compound	case	theory	remark	CTL (+1/-1) referenced to the valence band edge, cell volume changed hydrostatically by -1.5% [eV]	CTL (+1/-1) referenced to the valence band edge, cell volume changed hydrostatically by +1.5% [eV]	ε(+1/-1) − E<sub>VBM</sub> at -2% biaxial (001) strain [eV]	ε(+1/-1) − E<sub>VBM</sub> at +2% biaxial (001) strain [eV]	thermodynamic transition level (+1/-1) relative to the valence band maximum, uniaxial stress along [100] giving -1% strain, energetically preferred orientation [eV]	thermodynamic transition level (+1/-1) relative to the valence band maximum, uniaxial stress along [100] giving +1% strain, energetically preferred orientation [eV]
α-Al<sub>2</sub>O<sub>3</sub>	complex formed by an yttrium substitutional on aluminum and a germanium substitutional on aluminum, in its lowest form at each charge	HSE06	its two charges lie on unlike sites or axes; not checked against measurements	5.806	5.552	5.981	5.168	5.722	5.580